Calculations on Au (gold) (Im-3m) with MS2 yield an average v_F of 14.30 10⁵ m/s, an elastic stiffness coefficient c11 of 169.7 GPa, an elastic stiffness coefficient c12 of 178.8 GPa and an elastic stiffness coefficient c44 of 72.71 GPa.
Calculations on L11 NiCu with WC yield an average v_F of 3.559 10⁵ m/s and a structural energy difference relative to the P-6m2 form of -12.07 meV per atom.